Calculations on one Ar atom in amorphous SiO2 of low density (at one cell's bottleneck, in a ring of 9 Si and 9 O atoms, centred 2.78 Å from the nearest atom of the undisturbed glass, closest contact Ar to O 2.93 Å) with r²SCAN+rVV10 (remark: not checked against measurements; the glass is a bond-switching model) yield a gas permeation barrier, taken as the maximum insertion energy along the easiest path through the glass with respect to the free gas of -0.02 eV, an energy barrier for diffusion along the easiest path through the glass (highest point minus lowest-energy site) of 0.21 eV and a ZPE correction to the permeation barrier of 0.01 eV.